{"compound": "low-density amorphous structure of InGaZnO₄ at 5.53 grams per cubic centimetre", "system": "O atom (bonded to 2 Ga and 1 Zn; 2.57 Å from the defect) at an O vacancy holding one H (charge -1; as H on metal; the missing O was bonded to 1 Ga and 2 Zn; nearest metals Ga at 1.8 Å, Zn at 2.1 Å, Zn at 2.6 Å, In at 2.9 Å and Ga at 3.1 Å)", "method": "r²SCAN", "remark": "not checked against measurements; a learned potential made the glass; the structure isn't a minimum in HSE06; it may ionize in a larger cell; metals trap two of the electrons, and in HSE06 such forms are almost never as stable as charge +1; includes a lasting rearrangement of the glass; without the cell's charged background, about 0.2 eV higher per unit of positive charge; with the core hole its sign may differ", "initial-state O 1s binding-energy shift (relative to its element's mean in the defect-free film) [eV]": -0.21, "initial-state O 1s binding-energy shift (relative to the same atom without the defect) [eV]": -0.20}